DFT results

rMS-RPBEl predicts that Ag1 Ca1 In1 (I4/mmm, No. 139) has a N(E) within ~0.2 eV of EF of 0.371 states/eV per atom. N12-SX gives Al1 La1 Mg1 Y1 (F-43m, No. 216) a cell volume per atom of 27.4 A^3/atom.